Calculated properties

otherwise clean 2×1 surface of fully strained Si0.5Ge0.5(001) on Si, in-plane strain −2.0%, reaction GaCH3* → Ga* + CH3* (decomposition of an adsorbed fragment; the group's CH3 moves to a surface Ge atom that is two bonds from its site) bridging the two atoms of one dimer (Si and Si), 2.36 nm² cell / r2SCAN+rVV10 (remark: one random arrangement of the alloy; the surface rearranged as it relaxed) / R(C-Ge) in the transition-state geometry, new bond 2.49 Å / TS bond length of the Ga–C bond that is cleaved 2.16 Å / lower bound on the size of the imaginary frequency along the reaction coordinate at the TS 224 1/cm